[r²SCAN] tetragonal rutile vanadium dioxide, P dopant on a vanadium site (P_V), 1 in 8: lattice parameter a = 4.483 Å, c-axis length = 2.824 Å, mean dopant-site bond length (CN = 6) = 1.726 Å, lattice volume change on a per-atom basis = -2.691 %
[r²SCAN] TiSi4C5 (No. 8), neutral C-site vacancy (VC) (site 4 of 5), 30-atom cell: total magnetic moment per cell = 2.001 Bohr magnetons, largest on-site spin moment = 0.454 Bohr magnetons
[HSE06] (001) SrY2F8 surface (No. 5), 15.4 Å film: ionization energy = 9.48 eV
[TM] MgZrRh (P4/nmm): DOS within ~0.4 eV of EF = 0.622 states/eV per atom
[HSEsol] (010) SnTaNbO6 surface (No. 8), 7.7 Å film: computed direct gap Eg,dir = 3.759 eV
[HSE06] CaZrIr2Al (I-4m2), (100) surface, 4.2 Å film: E_vac − EF = 3.34 eV
[TASK] scandium oxybromide (ScOBr), neutral Br-site vacancy (VBr) in a sheet, 24-atom cell: total magnetic moment per cell = 1 Bohr magnetons, largest on-site spin moment = 0.224 Bohr magnetons
[PBEsol] indium(I) selenide (In2Se) (No. 164): formation enthalpy = -0.29 eV per atom
[PBEsol+D3] (100) In2GaAl2Sb5 surface (No. 119), 4.5 Å film (remark: doubtful: it includes the strain energy of another functional's geometry): surface formation energy = 0.60 J/m²
[DD-r2SCANH] NaHF2 (Pnnm): computed bandgap = 13.78 eV
[r²SCAN] CsLiZrF6 (No. 149): harmonic average of the effective mass of holes over crystal directions = 2.394 m_0
[vdW-DF-C09] Li2TlCl3 (Immm), (010) surface, 7.7 Å film: surface formation energy = 0.32 J/m²
[r2SCAN+rVV10] SrRuP (No. 129), neutral Ru interstitial (Ru_i), 24-atom cell: DOS within ~0.4 eV of EF = 0.501 states/eV per atom
[r²SCAN] YPd5Al2 (No. 69), Sn dopant on an Al site (SnAl), 1 in 8: c-axis length = 14.87 Å, mean dopant-site bond length (CN = 12) = 2.772 Å, lattice volume change on a per-atom basis = 1.667 %
[HSE06] tin disulfide (SnS2) (No. 227), Fe dopant on a Sn site (FeSn), 6.25% Fe: computed HOMO-LUMO gap = 1.834 eV, total magnetic moment per cell = 2 Bohr magnetons, largest on-site spin moment = 2.538 Bohr magnetons
[PBEsol] (010) Cd2ZnSeTe2 surface (No. 36), 11.4 Å film: surface formation energy = 0.27 J/m²
[r²SCAN] manganese gallate (MnGa2O4) (No. 12) (remark: not the ground state): largest on-site spin moment = 4.381 Bohr magnetons; vs expt.: MnGa2O4 (spinel, Fd-3m): ordered moment 3.6 μB (for Mn, Mn2+ on tetrahedral A sites, neutron diffraction)
[LDA] CaMnNiP2 (I-4m2), (100) surface, 5.7 Å film: E_vac − EF = 4.19 eV
[PBEsol] YRh4NiGa2 (No. 123), neutral antisite Rh on the Ni sublattice (RhNi), 32-atom cell, from the pure elements: formation energy E_f = 0.61 eV
[HSE06] rubidium hydrosulfide (RbHS) (No. 11): average volume per atom = 27.2 Å³ per atom
[HSE06] (100) Zr2Co2Sn surface (No. 65), 7.7 Å film: DOS within ~0.2 eV of EF = 0.461 states/eV per atom
[rev-vdW-DF2] ZrOHBr (No. 160): electron effective mass = 0.92 m_0
[r²SCAN] manganese (Mn) (No. 63), neutral vacancy (VMn) (11-fold site), 24-atom cell, from the pure elements (remark: doubtful): formation energy E_f = -2.63 eV
[AM05] Ba3Cu4P4 (P-3m1), Zr substituting for Ba (site 2 of 2), 1 in 9 (remark: doubtful: it includes the strain energy of another functional's geometry): substitutional energy = 0.37 eV
[rSCAN] Nb3S4 (No. 176): DOS within ~0.4 eV of EF = 0.420 states/eV per atom
[rMS-RPBEl] NbW (Cmmm), (010) surface, 6.8 Å film: surface formation energy = 2.90 J/m²
[PBEsol] Ni3In (Pm-3m), Sc substituting for Ni, 1 in 24: DOS within ~0.4 eV of EF = 1.166 states/eV per atom, DOS spin polarization near EF = -8.18 %, total magnetic moment per cell = 1.541 Bohr magnetons, largest on-site spin moment = 0.163 Bohr magnetons
[PBEsol] Ti2HgBr4 (C2/m), (010) surface, 3.4 Å film: surface formation energy = 0.34 J/m²
[r2SCAN+D3(BJ)-ATM] (010) Ca2Zn3In surface (No. 8), 6.8 Å film: DOS within ~0.2 eV of EF = 0.506 states/eV per atom
[HISS] (110) FeCoAl2 surface (No. 225), 6.0 Å film: magnetic moment per atom = 0.90 μB per atom
[PET-MAD-S 1.6 (machine-learned potential)] BaSr2Pd2 (No. 36) (remark: without LO-TO splitting): ω_max(Γ) = 134 1/cm
[r²SCAN] PdPt2NiGe2 (No. 156), Ir dopant on a Pt site (IrPt) (next to 4 Ge, 3 Pd and 3 Pt), 1 in 12: DOS within ~0.4 eV of EF = 0.349 states/eV per atom